First-principles data

Calculations on ordered Sn₀.₅Ge₀.₅Se [Pmc2₁] with a fit to the RPA's screening (on r²SCAN's bands) yield a range-separation parameter μ of 1.21 Å⁻¹. When AlCuS2 (chalcopyrite, I-42d) is measured, the density is 3.47 g/cm³. With r²SCAN+rVV10, we obtain for AlCuS₂ [P3m1] a density ρ of 3.95 g/cm³, a formation energy with respect to competing phases of 126 meV/atom and a cohesive energy of 4.35 eV atom⁻¹. Calculations on beta-AuSe with r²SCAN+rVV10 yield a density ρ of 9.78 g/cm³, a formation energy with respect to competing phases of -55 meV/atom and a cohesive energy of 3.35 eV atom⁻¹. Calculations on LuNaO₂ [R-3m] with DFT (PBEsol) yield a magnetic moment of 0.00 μB/atom. With r2SCAN meta-GGA, we obtain for brownmillerite GaCoSr₂O₅ [Ima2] (remark: the magnetic order is undecided) a site magnetic moment (max.) of 2.41 Bohr magnetons, a magnetic polarization J of 0.00 T, an abs(P(E_F)) of 0.0 % and a min(E_non-FM) − E_FM of -4 meV per magnetic atom. Calculations on MnCuRb₂Cl₆ [I4/mmm] with r²SCAN+U+rVV10 yield a magnetic moment of 0.40 μB/atom. With r²SCAN+U, we obtain for Ni₂FeO₄H [Pm] a density ρ of 5.37 g/cm³ and a formation energy with respect to competing phases of 86 meV/atom. With DFT (PBE), we obtain for MnNiLa₂O₆ [I4/m] a formation energy from the elements of -2.44 eV atom⁻¹.